DFT results

## Sr3TiRu2O9 in Cmmm, +2.25% uniaxial strain along [100]
DFT (PBE) results
average volume per atom: 12.5 Å^3/atom